First-principles data

The neutral Zn vacancy (5-fold site) in tetragonal ThZn4 (space group I4/mmm, No. 139) (biaxially strained by -1.5% in the (001) plane, supercell of 25 atoms, thorium-rich) was studied in MACE-MPA-0 (machine-learned potential), where its formation energy equals 0.78 eV.
A neutral Sn-on-I antisite in Cs2SnI6 (space group Fm-3m) (36-atom cell, from the pure elements) was studied in LDA (remark: doubtful: it includes the strain energy of another functional's geometry), where its formation energy equals 0.86 eV.
Within r2SCAN+D3(BJ)-ATM, the neutral Ta vacancy (site 1 of 2) in orthorhombic ordered TaW0.5Mo0.5P2 (space group Amm2, No. 38) (vs. pure elements, 24 atoms/cell) (remark: doubtful: it includes the strain energy of another functional's geometry) is found to have a formation energy of 3.70 eV.
Within PBE, the neutral In vacancy (site 1 of 2) in trigonal ordered In0.5Ga0.5N (space group P3m1, No. 156) ((0001) biaxial strain ε = +2.4% (indexed on the ordered crystal's axes), 32 atoms per cell, elemental reference states) (remark: doubtful: it includes the strain energy of another functional's geometry) is found to have a formation energy of 5.70 eV.
A neutral H interstitial in TiGeSi (space group Fdd2) (36-atom cell, from the pure elements) was studied in r²SCAN, where its formation energy equals 0.45 eV.
A neutral Sn vacancy (site 2 of 3) in SnSiGe2 (space group P1) (24-atom cell, from the pure elements) was studied in RPBE (remark: doubtful: it includes the strain energy of another functional's geometry), where its formation energy equals 1.59 eV.
Within r²SCAN, a neutral Ca-on-Mg antisite in CaMgH4 (space group P21/m) (24-atom cell, from the pure elements) (remark: doubtful: it includes the strain energy of another functional's geometry) is found to have a formation energy of -1.02 eV.
Within PET-MAD-S 1.6 (machine-learned potential), the neutral Ta vacancy (site 2 of 2) in monoclinic ordered Ta0.75Nb0.25S2 (space group C2/m, No. 12) (vs. pure elements, 24 atoms/cell) (remark: doubtful: it includes the strain energy of another functional's geometry) is found to have a formation energy of 5.03 eV.
The neutral P vacancy in monoclinic Zr6P2O (space group C2/m, No. 12) (vs. pure elements, 27 atoms/cell) was studied in PBEsol, where its formation energy equals 4.89 eV.
The neutral Al vacancy (site 3 of 5) in trigonal ordered W0.5Mo0.5Al5 (space group P312, No. 149) (vs. pure elements, 36 atoms/cell) was studied in PBE (remark: doubtful: it includes the strain energy of another functional's geometry), where its formation energy equals 1.90 eV.
Within PBEsol, a neutral Sb antisite on the As site (site 1 of 2) in monoclinic Mg6As2BiSb (space group C2, No. 5) (vs. pure elements, 30 atoms/cell) (remark: doubtful: it includes the strain energy of another functional's geometry) is found to have a formation energy of 0.77 eV.
The neutral Ti vacancy (next to 4 C and 2 N) in tetragonal Ti2CN (space group P4/mmm, No. 123) (referenced to the elemental phases, 32 atoms per supercell, biaxial ε∥ = +1% in (001)) was studied in PBEsol, where its formation energy equals 6.84 eV.
Within PBEsol, the neutral Ag vacancy in hexagonal AgAl (space group P-6m2, No. 187) (Al-rich case, periodic cell with 36 atoms) is found to have a formation energy of 0.33 eV.
Within r²SCAN, a neutral Ta-on-Ti antisite (site 2 of 2) in Ti2TaRuAl8 (space group Amm2) (36-atom cell, from the pure elements) (remark: doubtful: it includes the strain energy of another functional's geometry) is found to have a formation energy of 0.57 eV.
A neutral O vacancy (site 5 of 5) in TaNbO5 (space group Pm) (28-atom cell, from the pure elements) was studied in SevenNet-l3i5 (machine-learned potential), where its formation energy equals 5.00 eV.
Within PET-OMat-S (machine-learned potential), a neutral B interstitial in IrCuAl4 (space group I422) (24-atom cell, from the pure elements) is found to have a formation energy of 0.74 eV.